formula; space group; system; method; remark; EA [eV]
Be1 Cl6 Sb1 Tl1; P3; isolated sheet, layer count 1; EV93; doubtful; 1.49